DFT results

## rock-salt SnTe (space group Fm-3m), +1.5% uniaxial strain along [111], other dimensions held
DFT-LDA results
strain energy Es: 1.498 meV per atom
uniaxial stress (+ tensile, − compressive): 0.988 GPa

## trigonal Fe2Pt7 (space group P-31m, no. 162), +1.5% [0001] uniaxial strain
MACE-MPA-0 (machine-learned potential) results
strain energy Es: 2.789 meV per atom
uniaxial stress (+ tensile, − compressive): 3.934 GPa

## epsilon-Bi2O3 (space group Pccn, no. 56), biaxial ε∥ = -2.4%, (001) plane
CHGNet 0.3.0 (machine-learned potential) results
remark: doubtful: it relaxed to a cell whose proportions differ from the given one's by over 8%
strain energy Es: 4.376 meV per atom
avg. in-plane stress (+ = tension): -1.493 GPa

## tetragonal TaNbCo3Al3 (space group P4mm, no. 99), biaxial ε∥ = -1%, (001) plane
r²SCAN results
strain energy Es: 1.836 meV per atom
avg. in-plane stress (+ = tension): -2.077 GPa

## rhombohedral PtNi2In4 (space group R-3m, no. 166), ε = +3% along [0001], all other strain components zero
MACE-MPA-0 (machine-learned potential) results
strain energy Es: 4.802 meV per atom
uniaxial stress (+ tensile, − compressive): 2.533 GPa

## tetragonal Cs2FeBrF6 (space group I4/mmm, no. 139), +2.4% [110] uniaxial strain
MACE-MPA-0 (machine-learned potential) results
strain energy Es: 1.113 meV per atom
uniaxial stress (+ tensile, − compressive): 0.692 GPa

## tetragonal Zr3Au2In (space group P4/mmm, no. 123), +1% [001] uniaxial strain
DFT-LDA results
remark: doubtful
strain energy Es: 0.541 meV per atom

## orthorhombic Cu2TiSe2Te (space group Imm2, no. 44), biaxial ε∥ = -1.5%, (001) plane
GGA-PBEsol results
strain energy Es: 1.792 meV per atom
avg. in-plane stress (+ = tension): -0.757 GPa

## tetragonal Ni8CuRhAl10 (space group I4/mmm, no. 139), biaxial ε∥ = +3%, (001) plane
PET-OMat-S (machine-learned potential) results
strain energy Es: 9.727 meV per atom
avg. in-plane stress (+ = tension): 4.283 GPa

## Co2Ag2Ir3 (space group Cm), +1.6% biaxial strain in the (001) plane, other dimensions held
r²SCAN results
remark: doubtful
strain energy Es: 8.783 meV per atom
avg. in-plane stress (+ = tension): 5.892 GPa

## alpha-NbO2 (space group I41/a, no. 88), biaxial ε∥ = +0.5%, (001) plane
rev-vdW-DF2 results
strain energy Es: 0.665 meV per atom
avg. in-plane stress (+ = tension): 1.714 GPa

## orthorhombic Ca2SnO4 (space group Pbam, no. 55), biaxial ε∥ = +1.5%, (010) plane
rigid-ion Morse (force field) results
strain energy Es: 3.918 meV per atom
avg. in-plane stress (+ = tension): 3.137 GPa

## Cd2Al2Se3Te2 (space group P-3m1), +3% biaxial strain in the (0001) plane, other dimensions held
rev-vdW-DF2 results
strain energy Es: 14.10 meV per atom
avg. in-plane stress (+ = tension): 2.676 GPa

## triclinic C18H14O2Se2 (space group P-1, no. 2), biaxial ε∥ = +1.5%, (010) plane
r²SCAN+D3(BJ) results
strain energy Es: 0.271 meV per atom
avg. in-plane stress (+ = tension): 0.262 GPa

## W5Mo4 (space group I4/mmm), +3% uniaxial strain along [110]
EAM (force field) results
strain energy Es: 15.84 meV per atom
uniaxial stress (+ tensile, − compressive): 10.73 GPa

## monoclinic Ca2ScAgS4 (space group P2/m, no. 10), +2.4% [100] uniaxial strain
GGA-PBEsol results
strain energy Es: 3.200 meV per atom
uniaxial stress (+ tensile, − compressive): 2.179 GPa

## monoclinic Cs2Hg2Br2I3Cl (space group Pm, no. 6), -1.6% [001] uniaxial strain
r²SCAN results
strain energy Es: 0.348 meV per atom
uniaxial stress (+ tensile, − compressive): -0.113 GPa

## orthorhombic SnO (space group Pmn21, no. 31), shear strain of +1.8% between the [001] and [010] directions
MACE-MPA-0+D3(BJ) (machine-learned potential) results
strain energy Es: 0.193 meV per atom
shear stress: 0.181 GPa

## orthorhombic AgInTeS (space group I212121, no. 24), ε = +2% along [100], all other strain components zero
r²SCAN results
strain energy Es: 1.810 meV per atom
uniaxial stress (+ tensile, − compressive): 1.043 GPa

## tetragonal Li4OBr2 (space group I4/mmm, no. 139), +2% (110) biaxial strain, out-of-plane dimension fixed
AM05 results
strain energy Es: 2.991 meV per atom
avg. in-plane stress (+ = tension): 1.492 GPa

## stannite-type Cu2ZnSnSe4, shear strain of +4.5% between the [110] and [001] directions
SG4 results
strain energy Es: 4.756 meV per atom
shear stress: 1.502 GPa

## defect chalcopyrite CdAl2Se4 (space group I-4, no. 82), biaxial ε∥ = +0.8%, (001) plane
DFT-LDA results
strain energy Es: 0.439 meV per atom
avg. in-plane stress (+ = tension): 0.357 GPa

## orthorhombic Mn3Sn2 (space group Pnma, no. 62), -2.25% (001) biaxial strain, out-of-plane dimension fixed
HSE12 results
remark: doubtful
strain energy Es: 10.24 meV per atom
avg. in-plane stress (+ = tension): -3.533 GPa

## Ni3P-type Ta3Ge, biaxial ε∥ = -1.5%, (001) plane
PET-OMAD-S (machine-learned potential) results
strain energy Es: 8.005 meV per atom
avg. in-plane stress (+ = tension): -4.870 GPa